Computed values

* CuAl2 (I4/mcm), interstitial S, under 1 bar each of H2S and H2, if no compound forms: DFT-r2SCAN (remark: not checked against measurements) log10 of the equilibrium concentration of dissolved S in atoms per host atom at 100 °C -10.9, log10 of the equilibrium concentration of dissolved S in atoms per host atom at 400 °C -7.4, log10 of the equilibrium concentration of dissolved S in atoms per host atom at 800 °C -5.7